| Formula | Space group | System | Theory | Reflectivity R(λ = 589 nm) [%] | RI at 589 nm | Imaginary refractive index (589 nm) | RI at 193 nm | Imaginary refractive index (193 nm) |
|---|---|---|---|---|---|---|---|---|
| tetragonal V5Ru4Pt | P4/mmm, #123 | fixed V5Ru4Co cell | GGA-PBEsol | 63.92 | 5.077 | 4.400 | 0.949 | 2.871 |